Calculated properties

Formula	Symmetry	Case	Theory	Remark	Result	measured
cinnabar-type HgTe	-	(101̄0) surface plane	r2SCAN+rVV10	-	electron affinity χ from a semilocal functional 4.20 eV; semi-local DFT ionization potential (IP) 4.79 eV	HgTe (F-43m): electron affinity = 5.5 eV, ionisation energy = 5.5 eV (photoelectric threshold)
RuNi₃Ge₂	Pmc2₁	-	r2SCAN	-	atomic volume 12.3 Å³ per atom	-
CuLaBaTe₃	Pnma	-	r2SCAN	-	formation energy from the elements -1.54 eV per atom	-
LaAgC₂O₆	Pmc2₁	-	HSE06	-	calculated direct band gap 4.85 eV	-
Al₂FeZr₆	P6̄2m	-	r2SCAN	-	G 52 GPa; modulus of elasticity 133 GPa	-
V₂NiO₆	C2/c	-	r2SCAN+U+rVV10	-	net spin moment 0.22 μB per atom	-
V3Ga2C	P4132	interstitial Al	r2SCAN	-	binding energy Eb of one inserted Al atom -5.93 eV; single-Al insertion potential -1.98 V; ΔV on adding one Al atom 21.6 Å^3; change in total magnetic moment of the cell on adding one Al atom 0.00 Bohr magnetons	-
Co₅MgSc₁₂	Immm	(1 0 1) surface plane	r2SCAN	perhaps lowered by a distortion	surface energy per unit area 1.36 J m⁻²	-
Ho₃CBi	Pm3̄m	-	r2SCAN+rVV10	-	formation energy from the elements -0.72 eV per atom	-
Sr5Ag2O8	I4/mmm	-	derived from HSE06, and from the study of self-trapping (r2SCAN, with the carrier's self-interaction removed), with any spin-orbit correction	-	calculated Eg (incl. any SOC shift) − STH level depth 1.49 eV	-
Li3AlGeO5	Pna21	-	HSE06	-	calculated band gap 6.08 eV	-
PdMnO₄	P2₁/c	(1 1 1̄) surface plane	r2SCAN	on (11−1), with the saddle 1.18 eV below the gas	activation barrier Ea for dissociating gaseous H₂O on the surface with the exchange-correlation functional employed 0.00 eV	-
Sr2HgIn3	Cm	-	r2SCAN	-	mean formation energy of a set of vacancies 1.05 eV	-
AlHf4N3	P63/mmc	-	PBEsol	-	bulk modulus B0 206 GPa	-
GaAlS3	Pnma	-	derived from HSE06, and from the study of self-trapping (r2SCAN, with the carrier's self-interaction removed), with any spin-orbit correction	-	calculated Eg (incl. any SOC shift) − STH level depth 2.90 eV	-
Ce3SiI3	I4132	-	r2SCAN	-	volumetric mass density 5.50 g/cc; signed distance to the hull of all other phases (positive above) -37 meV/atom; cohesive energy per atom 4.26 eV per atom; density of states at the Fermi energy 0.60 per eV per atom	-